Calculated properties

compound & space group & method & result \\
\hline
trivanadium heptoxide & Pmmn, No. 59 & HSE06 & computed band-gap energy 2.19 eV \\
Rb3KOs2O8 & P-3m1 & r²SCAN & hole effective mass mh* in the (001) plane 17 mₑ; hole effective mass along c 47 mₑ \\
Sr2Pt3AuZn4 & P-4m2, No. 115 & r²SCAN & ρλ along the worst axis 32.8 ×10⁻¹⁶ Ω m² \\
Rb5AmO4 & Pmmn, No. 59 & r2SCAN+rVV10 & net magnetization 0.00 μ_B/atom \\